- triclinic LiAl(IO$_3$)$_4$ (P$\bar{1}$): r2SCAN+rVV10 shifted to the HSE06 gap absorption threshold for vertical transitions at α = 1 μm⁻¹ 5.06 eV, theoretical absorption onset relative to the band gap 0.15 eV, absorption threshold for vertical transitions at α = 10 μm⁻¹ 5.16 eV, α at 589 nm (direct transitions only) 0.00 per μm, theoretical maximum power conversion efficiency of a 0.5 μm thick solar cell from direct absorption 0.0 %
- triclinic C$_4$H$_6$N$_2$O$_4$ (P$\bar{1}$): r2SCAN+rVV10 theoretical E$_g$^dir 3.46 eV
- TaI4 (P-1): r2SCAN+rVV10 theoretical lowest direct bandgap including spin-orbit interaction 0.71 eV
- SrLaRu2Si2 (P4mm): DFT (r2SCAN) bare intraband plasma frequency ħω_p 2.66 eV, smallest principal Drude plasma energy ħω_p 2.54 eV, lowest-energy plasmon 7.38 eV, solar absorptance at zero transmittance 54 %, visible light transmittance of a 10 nm film 32 %, width of the hyperbolic region 0.00 eV